First-principles data

We ran r2SCAN on Cu2GeSe4 (No. 121) and found that its interband ε2 (0.5 eV) is 45, its interband ε2 (0.75 eV) is 20, its interband ε2 (1 eV) is 9.7, its interband ε2 (1.25 eV) is 3.9, its interband ε2 (1.5 eV) is 1.7 and its interband ε2 (2 eV) is 1.8.
When AsLa2Te (No. 123) is calculated with r²SCAN+rVV10, the states at the Fermi level is 0.38 per eV per atom.